Calculated properties

[r²SCAN+rVV10] Cu native-oxide surrogate, Cu2O(100) with 5.6 bridging OH per square nanometer, reaction O-H* + HfCl4 → O-HfCl3* + HCl at a full inhibitor layer of aniline (bound by aniline + OH* → C6H6N* + H2O; 4.2 per nm²), less one molecule per cell,, A = 1.43 nm² per cell: Bader charge of the reacting O atom at the transition state = -1.23 e, Bader charge of the reacting H atom at the transition state = 0.40 e, Bader charge of the reacting Hf atom at the transition state = 2.48 e, Bader charge of the reacting Cl atom at the transition state = -0.43 e
[RPBE//rev-vdW-DF2] surface step NH3* + Br* ⟶ NH2* + HBr* on Al3Ta(110) terminated by Al (remark: not checked against measurements): surface reaction energy ΔE, each adsorbate in its own cell = 1.12 eV
[PBEsol] BaRu2P2 (I4/mmm), at the r2SCAN equilibrium geometry: ρ₀λ product along a (constant mean free path approximation) = 20.8 ×10⁻¹⁶ Ω m², (ρ₀λ)_c, constant mean free path = 31.4 ×10⁻¹⁶ Ω m², ρλ product (constant mean free path, from the direction-averaged conductivity) = 23.5 ×10⁻¹⁶ Ω m²
[optB88-vdW//rev-vdW-DF2] EtCp* → cyclo[C(CHCH3)CHCHCHCH]* + H* on Co(0001) (remark: not checked against measurements): surface reaction energy ΔE, each adsorbate in its own cell = -0.15 eV
[r²SCAN+rVV10 with PBEsol's Born charges and ε∞] BaTiO3 with the perovskite structure, (111) film at 0% biaxial strain, space group Cm, pseudocubic axes a ≤ b ≤ c, single domain at 0 K and fixed strain (remark: this method missed its lab check; functionals give different space groups; the cell is polar, so this may be a frozen ferroelectric's response): smallest eigenvalue of the static dielectric tensor = 29.2, median eigenvalue of the static permittivity tensor ε_s = 55.4, static dielectric constant ε_s (largest principal component) = 67.1
[HSE06] InGaZnO4 (P2/m), Li on Zn's site next to N on O's site, Ga and Zn ordered in rows, charge +1, spin 1/2, on the O site with 2 Ga and 2 Zn at a mean 2.03 Å, about C1 symmetry, nucleus: Ga with 4 O at 1.87 to 2.06 Å and 1 N at 2.10 Å, 2.1 Å from the atom with the most spin (remark: this charge is never the stable one): ⁶⁹Ga quadrupole coupling constant = 19.8 MHz, asymmetry parameter η = 0.38, Voronoi atomic spin population ρ = 0.012 electrons, l = 0 projected spin population in the atom's PAW sphere = 0.001 electrons, integrated p spin density inside the atomic PAW sphere = 0.006 electrons, d-projected spin magnetization within the atom's PAW sphere = 0.007 electrons
[r²SCAN] polar orthorhombic (Pca21) Hf0.5Zr0.5O2 with Gd on 6.25% of the cation sites and compensating vacancies on 1.56% of the O sites, (111) film, -1% biaxial strain, one Hf15Zr15Gd2O63 SQS (remark: not checked against measurements; 4f levels left out): calculated VBM–CBM gap (counting any defect levels) = 3.83 eV
[PBEsol] α-Ti, substitutional Sb atom (remark: this method missed its lab check): formation energy relative to the unstrained crystal at -1.5% hydrostatic volume strain = 33 meV, formation energy relative to the unstrained crystal at +1.5% hydrostatic volume strain = -31 meV, change in defect formation energy at -2% biaxial strain in the (001) plane = 16 meV, change in defect formation energy at +2% biaxial strain in the (001) plane = 12 meV, formation energy change ΔE_form (uniaxial stress ∥ [100], -1% strain) = -2 meV, formation energy change ΔE_form (uniaxial stress ∥ [100], +1% strain) = -1 meV
[ωB97M-V//ωB97X-D3(BJ)] removal of a neutral NH3 fragment from Ru(CO)3(NH3)⁺ in vacuum to leave Ru(CO)3⁺ (remark: not checked against measurements; far from the other functionals): dissociation energy at 0 K = 2.08 eV
[HSE06 on r²SCAN geometries] amorphous phase of In-Ga-Zn-O with 2:3:1 cation stoichiometry, Zn atom (neighbours O at 2.01, 2.03, 2.06 and 2.07 Å; H at 1.92 Å; nearest metal In at 3.19 Å; 1.92 Å from the defect) at an O vacancy holding one H (charge 0; as H on metal; the missing O was bonded to 1 In, 1 Ga and 1 Zn; nearest metals In at 1.9 Å, Zn at 2.1 Å, Ga at 2.3 Å, In at 3.3 Å and In at 3.4 Å) (remark: not checked against measurements; a learned potential made the glass; it may ionize in a larger cell; the isotropic part lacks core polarization; this form is never the stable one in HSE06): zinc-67 isotropic hyperfine constant = 22.1 MHz, smallest-magnitude principal component of the zinc-67 hyperfine interaction = 19.6 MHz, intermediate-magnitude ⁶⁷Zn A-tensor principal component = 20.8 MHz, principal ⁶⁷Zn hyperfine coupling constant of largest magnitude = 26.0 MHz
[HSE06] V_O–N complex near the a-HfO2/a-InGaZn4O7 interface, depth in a-HfO2 = 1.0 Å, relative to interface 1 (remark: one site in one model): total spin magnetisation in charge state +3 = 2 μB, minimum bond length at the N atom (N–O bond), charge state +3 = 1.221 Å, Q(N) from IAO analysis, charge state +3 = -0.15 e, peak single-atom spin from Hirshfeld population analysis, on N, in the +3 charge state = 1.00 μB
[r²SCAN+rVV10] low-density a-SiO2, one Ne atom (remark: not checked against measurements; the glass is a bond-switching model): solution energy E_sol at the lowest-energy site (gas-phase reference, negative = bound, median over 5 simulation cells) = -0.13 eV, median of the minimum-energy-site solution energies of 5 cells (ZPVE included, free gas as reference, negative means bound) = -0.13 eV
[ωB97M-V//ωB97X-D3(BJ)] gas-phase dissociation Zn(tBu)⁺ → Zn + tBu⁺ (remark: not checked against measurements; unsure, as CCSD(T) disagrees): dissociation energy at 0 K = 0.22 eV
[rev-vdW-DF2] CH2* on the Ni-terminated δ-Ni2Si(100) surface (axes b < a < c) (remark: this method missed its lab check): formation energy relative to CH4(g) and H2(g) = 1.02 eV
[PBE0-D3(BJ)] gas-phase reaction Bi(OH)3 → Bi(OH)2 + OH (remark: not checked against measurements): BDE at 298 K = 322.4 kJ mol⁻¹, reaction entropy change at 298 K, 1 bar = 165 J/(mol K)
[HSE06] hydrogen interstitial near the heterointerface of an amorphous HfO2 film on amorphous In3GaZn2O8, distance to interface 2 = 7.0 Å, in a-In3GaZn2O8, CN(O) = 1 at q = +1, CN(In) = 2 at q = -1, E_F - E_VBM(a-In3GaZn2O8) = 0, μ referenced to H2 molecules (remark: one site in one model; its depth differs with its charge; not checked against measurements): formation energy (q = -1) = 3.39 eV
[r²SCAN with semicore states] amorphous phase of In-Ga-Zn-O with 2:1:2 cation stoichiometry, In atom (bonded to 5 O at 2.05 to 2.31 Å), defect-free, melt-quenched sample 1 (remark: such values missed their lab check, which had only other elements; a learned potential made the glass): ¹¹⁵In quadrupolar coupling constant C_Q = -123 MHz
[r²SCAN+rVV10//rev-vdW-DF2] reaction MoH2Cp2* → MoHCp2* + H* on Mo(110) precovered with 4.6 NH per nm², in-plane cell area 1.75 nm² (remark: the same calculation in rev-vdW-DF2 missed its lab check on clean surfaces' barriers): E_TS − E_IS, with the adsorbed reactant as initial state = 0.20 eV, saddle-point energy with respect to the gaseous reactant = -4.00 eV
[rev-vdW-DF2] NH2 adsorbed on Rh(111) precovered with 1.9 acac per nm², 1.57 nm² cell, acac: acetylacetonate: net QTAIM charge on the adsorbate = -0.19 e, adsorption-induced work function change = -0.10 eV, highest harmonic wavenumber of the adsorbate = 3365 cm⁻¹
[PBE0-D3(BJ)] the gas-phase reaction CrO2Cl2 + H2O → CrO2Cl(OH) + HCl (remark: not checked against measurements): enthalpy of reaction at 298 K = 19.5 kJ mol⁻¹, reaction entropy change at 298 K, 1 bar = 3 J/(mol K)
[LAK ΔSCF on r²SCAN geometries] a-In-Ga-O (cation ratio In:Ga = 3:1), In atom (with a share of the trapped electrons; neighbours O at 2.13, 2.21, 2.29 and 2.49 Å; nearest metal In at 2.88 Å; 2.21 Å from the defect) at an O vacancy (charge 0; the missing O was bonded to 3 In and 1 Ga; nearest metals In at 1.9 Å, In at 2.2 Å, In at 2.5 Å, Ga at 3.1 Å and Ga at 3.5 Å) (remark: not checked against measurements; a learned potential made the glass; it may ionize in a larger cell; includes a lasting rearrangement of the glass): indium 3d core-level binding energy minus its mean value in the film without defects = -0.45 eV
[r²SCAN on r²SCAN+rVV10 geometries] LaAlO3 (amorphous), reaction La-O + NH3 → La-NH2 + H-O of one molecule with one La-O bond, single typical site, bond length 2.45 Å, first shell of target La: 6 O, of leaving O: 1 Al and 3 La, angles to the bond at O: 99°, 112°, 121° (remark: not checked against measurements; a learned potential made the glass; other bonds change too; the search is unsure in glasses with a metal): energy of the pre-reaction complex relative to the gas-phase molecule and the bare glass = 2.05 eV
[r²SCAN+rVV10] otherwise Cl-saturated Ge(001)(2×1), reaction SiH2(g) → SiH2* (addition to dangling bonds; the Si atom bridges the two sites) at the two atoms of one dimer (bare Ge and bare Ge), A = 2.56 nm² per surface cell (remark: not checked against measurements; a structure isn't fully relaxed): E(product) − E(separated reactants) = -3.39 eV
[r²SCAN] zinc- and titanium-codoped wurtzite AlN, with 25% and 25% of cation sites occupied, respectively, unstressed, one Al24Zn12Ti12N48 SQS, uniform polarity inversion across the flat-layer hexagonal state (remark: not checked against measurements): polarization switching barrier = 125.9 meV per formula unit, energy of the switched state relative to the initial state, with the dopant sites unchanged = 7.4 meV per formula unit, P_s = ΔP/2 along the c axis = 124.9 μC cm⁻²